Ag2 O3 Ti1 in C2/c, no. 15 by r2SCAN + spin-orbit coupling (remark: The holes are so heavy that they may hop rather than move in bands, which the calculation assumes) -> intrinsic Seebeck coefficient at 900 K with DOS scattering -924 μV K⁻¹
Hg2CdZnS4 in I-42m by HSE06 + spin-orbit coupling -> intrinsic Seebeck coefficient at 900 K with DOS scattering -751 μV K⁻¹
Bi2MgTe4 in R-3m by r2SCAN + spin-orbit coupling (remark: The undoped crystal's own electrons and holes change the coefficient by 10 μV/K or more up to 10¹⁸ per cm³ at 300 K, up to 10¹⁹ at 600 K and up to 10²⁰ at 900 K, and the second set's often at heavier doping and lower temperature too. Those values, of which some even have their sign reversed, hang on the gap, and on giving electrons and holes the same relaxation time. r2SCAN usually makes a gap too narrow. HSE06 gives these bands a gap of 0.16 eV) -> intrinsic Seebeck coefficient at room temperature with DOS scattering -117 μV K⁻¹, intrinsic Seebeck coefficient at 600 K with DOS scattering -89 μV K⁻¹, intrinsic Seebeck coefficient at 900 K with DOS scattering -67 μV K⁻¹
Be1 Hg1 Se2 in I4̄2d, no. 122 by r2SCAN + spin-orbit coupling -> intrinsic Seebeck coefficient at 900 K with DOS scattering -718 μV K⁻¹
marcasite-type OsTe₂ by r2SCAN + spin-orbit coupling (remark: The undoped crystal's own electrons and holes change the coefficient by 10 μV/K or more up to 10¹⁹ per cm³ at 900 K, and the second set's often at heavier doping and lower temperature too. Those values hang on the gap, and on giving electrons and holes the same relaxation time. r2SCAN usually makes a gap too narrow. HSE06 gives these bands a gap of 1.07 eV) -> intrinsic Seebeck coefficient at 600 K with DOS scattering -220 μV K⁻¹, intrinsic Seebeck coefficient at 900 K with DOS scattering -205 μV K⁻¹
Nb3 S5 in P1, no. 1 by r2SCAN + spin-orbit coupling (remark: The undoped crystal's own electrons and holes change the coefficient by 10 μV/K or more up to 10²⁰ per cm³ at 300 K, up to 10²⁰ at 600 K and up to 10²⁰ at 900 K, and the second set's often at heavier doping and lower temperature too. Those values hang on the overlap, and on giving electrons and holes the same relaxation time. r2SCAN can close a real gap. HSE06 gives these bands no gap) -> intrinsic Seebeck coefficient at room temperature with DOS scattering 99 μV K⁻¹, intrinsic Seebeck coefficient at 600 K with DOS scattering 85 μV K⁻¹, intrinsic Seebeck coefficient at 900 K with DOS scattering 66 μV K⁻¹
L12 TiPt₃ in Pm3̄m, no. 221 by r2SCAN + spin-orbit coupling (remark: The undoped crystal's own electrons and holes change the coefficient by 10 μV/K or more up to 10²¹ per cm³ at 300 K, up to 10²¹ at 600 K and up to 10²¹ at 900 K, and the second set's often at heavier doping and lower temperature too. Those values, of which some even have their sign reversed, hang on the overlap, and on giving electrons and holes the same relaxation time. HSE06 gives these bands no gap) -> intrinsic Seebeck coefficient at room temperature with DOS scattering -4 μV K⁻¹, intrinsic Seebeck coefficient at 600 K with DOS scattering 5 μV K⁻¹, intrinsic Seebeck coefficient at 900 K with DOS scattering 15 μV K⁻¹
Bi1 S3 Y1 in P2₁/m, no. 11 by r2SCAN + spin-orbit coupling -> intrinsic Seebeck coefficient at 900 K with DOS scattering 425 μV K⁻¹